DFT results

- Mg7 S8 Zn1 [Cmmm]: PBEsol ΔH_f -1.37 eV atom⁻¹
- Mg1 O1 [P4/nmm]: SevenNet-l3i5 (machine-learned potential) (remark: doubtful: it includes the strain energy of another functional's geometry) ΔH_f -2.27 eV atom⁻¹ [observed: Mg1 O1 (NaCl type, Fm-3m): formation enthalpy -601.7 kJ/mol, or -3.118 eV/atom (298 K)]